DFT results

CdHgZnS3 (P3m1), neutral S vacancy (next to 3 Cd and 1 Hg), under +2% of biaxial strain in the (0001) plane (on the ordered crystal's own axes), 24-atom cell | SCAN | theoretical largest spacing between adjacent energy levels near the Fermi level 1.283 eV | theoretical E<sub>LUMO</sub> − E<sub>HOMO</sub> 1.283 eV
monoclinic LiCoF<sub>4</sub> (P2<sub>1</sub>/c), (010) surface, 9.6 Å thick film | PBE (remark: not the ground state) | highest spin moment of any atom 3.099 Bohr magnetons
orthorhombic ordered In<sub>0.5</sub>Ga<sub>0.5</sub>N (Pmn2<sub>1</sub>), (100) surface, 5.1 Å thick film | HSE06@PBE | VBM depth below vacuum 6.13 eV
rhombohedral copper gallium telluride (R-3m), point defect Ag<sub>Cu</sub>, 1 in every 7 substituted | r²SCAN | DOS within ~0.4 eV of E<sub>F</sub> 0.514 states/eV per atom
trigonal SrZnAlSi<sub>2</sub> (P3m1), (11-20) surface, 6.2 Å thick film | PBE+D4 | DOS within ~0.2 eV of E<sub>F</sub> 0.289 states/eV per atom
rhombohedral Zn<sub>3</sub>SO<sub>6</sub> (R3), point defect Cu<sub>Zn</sub> (site 3 of 3), 1 in every 12 substituted | revPBE | theoretical largest spacing between adjacent energy levels near the Fermi level 0.994 eV | theoretical E<sub>LUMO</sub> − E<sub>HOMO</sub> 0.000 eV
rhombohedral bismuth(III) selenide | LDA (VWN) (remark: doubtful: the gap is so narrow that the bands may be crossed or inverted) | theoretical band gap 0.03 eV; vs experimental value: band gap 0.27 eV (tetradymite, 298 K)
tetragonal WO3 (P4/ncc), (100) surface, 10.7 Å film | PBE | VBM depth below vacuum 8.61 eV
Si3C2Ge (P21), N substituting for C (site 1 of 2), 1 in 8 | PBEsol | lattice constant a 4.728 angstrom | lattice parameter b 4.728 angstrom | cell parameter along the c axis 7.431 angstrom | average distance from the impurity site to the 4 nearest atoms 1.938 angstrom | relative change in volume per atom -0.735 %
2H-silicon carbide, (10-10) surface, 8.0 Å film with H-terminated surfaces | PBE | VBM depth below vacuum 4.98 eV
cubic Cu<sub>3</sub>Pt (Pm-3m), point defect Ga<sub>Cu</sub>, 1 in every 24 substituted | r²SCAN (remark: doubtful: it includes the strain energy of another functional's geometry) | substitutional energy -1.25 eV
orthorhombic HfSnO<sub>4</sub> (Cmmm), (100) surface, 13.5 Å thick film | optB88-vdW | CBM depth below vacuum 6.51 eV
CsO2 (I4/mmm), N substituting for O, under -2% of biaxial strain in the (001) plane, 1 in 16 | r²SCAN | DOS within ~0.4 eV of E<sub>F</sub> 1.295 states/eV per atom
PdSe2 (Pa-3), As substituting for Se, 1 in 16 | r²SCAN | lattice constant a 6.226 angstrom | average distance from the impurity site to the 4 nearest atoms 2.512 angstrom | relative change in volume per atom -0.584 %
ZrSiS (P4/nmm), (100) surface, 8.8 Å film | LDA | surface formation energy 1.96 J/m2
orthorhombic NaAgSc<sub>2</sub>TeSe<sub>3</sub> (Pmmm) | r²SCAN | Se–neighbour distance averaged over the 6 closest atoms 2.833 angstrom
MnP-type platinum monogermanide (Pnma), (001) surface, 15.2 Å thick film | optB86b-vdW (remark: doubtful: it includes the strain energy of another functional's geometry) | surface formation energy 1.40 J/m2
rutile HfO2 (P42/mnm), (001) surface, 8.0 Å film | LDA (remark: doubtful: it includes the strain energy of another functional's geometry) | surface formation energy 2.32 J/m2
Fe3Ge (Pm-3m), (111) surface, 8.3 Å film | PBE | magnetization M 1.66 μB/atom
WP2 (Cmc21), (010) surface, 11.1 Å film | PBE | workfunction 4.98 eV
tetragonal W<sub>2</sub>PtAl<sub>5</sub> (P4/mmm) | PBEsol (remark: doubtful: the average over energy may be far from the value at the Fermi level itself, and can even change the other way) | DOS within ~0.4 eV of E<sub>F</sub> 0.499 states/eV per atom
tetragonal Fe<sub>2</sub>CoNi (P4/mmm), (110) surface, 6.1 Å thick film | WC (remark: doubtful: it includes the strain energy of another functional's geometry) | surface formation energy 2.51 J/m2
D022 NbAl3 (I4/mmm), (100) surface, 7.7 Å film | rVV10+SOC | DOS within ~0.2 eV of E<sub>F</sub> 0.596 states/eV per atom
HfZr2SnS8 (Cm) | r²SCAN+D3(BJ) | mean spacing of neighbouring layers 5.886 angstrom